Calculated properties

At the PET-OMAD-S (machine-learned potential) level, zinc-blende InN shows a B$_0$ of 131 GPa. Measurements on InN (wurtzite, P63mc) find a bulk modulus of 140 GPa (X-ray).